First-principles data

ωB97M-V//ωB97X-D3(BJ) run on the gas-phase dissociation WO2(NMe2) → WO(NMe2) + O (remark: not checked against measurements) finished: bond dissociation energy at 0 K = 7.45 eV
PBE0-D3(BJ)//ωB97X-D3(BJ) run on dissociation of gaseous NbF5(OH2) into NbF5 and H2O (remark: not checked against measurements) finished: bond dissociation energy at 0 K = 0.73 eV
CCSD(T)//ωB97X-D3(BJ) run on dissociation of InH2 into InH and H in the gas phase (remark: not checked against measurements) finished: bond dissociation energy at 0 K = 1.36 eV
PBE0-D3(BJ)//ωB97X-D3(BJ) run on dissociation of gaseous Sc(SiH3)3 into Sc(SiH3)2 and SiH3 (remark: not checked against measurements; an electronic state is unsure) finished: bond dissociation energy at 0 K = 2.20 eV
r²SCAN-D4//ωB97X-D3(BJ) run on gas-phase dissociation TaCl4(SMe) → TaCl4 + SMe (remark: not checked against measurements) finished: bond dissociation energy at 0 K = 2.80 eV
B2GP-PLYP-D3(BJ)//ωB97X-D3(BJ) run on dissociation of Mo(O)H into MoO and H in the gas phase (remark: not checked against measurements) finished: bond dissociation energy at 0 K = 2.93 eV
CCSD(T)//ωB97X-D3(BJ) run on dissociation of gaseous Al(SiH3)2 into Al(SiH3) and SiH3 (remark: not checked against measurements) finished: bond dissociation energy at 0 K = 1.63 eV
B2GP-PLYP-D3(BJ)//ωB97X-D3(BJ) run on dissociation of B(SiH3)Cl2 into B(SiH3)Cl and Cl in the gas phase (remark: not checked against measurements) finished: bond dissociation energy at 0 K = 5.00 eV
CCSD(T)//ωB97X-D3(BJ) run on dissociation of gaseous C2H3F into CHF and CH2, parent molecule: fluoroethylene (remark: not checked against measurements) finished: bond dissociation energy at 0 K = 6.89 eV
r²SCAN-D4//ωB97X-D3(BJ) run on gas-phase dissociation RhCp(CO)(PMe3) → RhCp(PMe3) + CO (remark: not checked against measurements; a ground state's spin is unsure) finished: bond dissociation energy at 0 K = 2.82 eV
CCSD(T)//ωB97X-D3(BJ) run on dissociation of SnOI into SnI and O in the gas phase (remark: not checked against measurements) finished: bond dissociation energy at 0 K = 3.32 eV
B2GP-PLYP-D3(BJ)//ωB97X-D3(BJ) run on gas-phase dissociation InH(NMe2) → In(NMe2) + H (remark: not checked against measurements) finished: bond dissociation energy at 0 K = 0.92 eV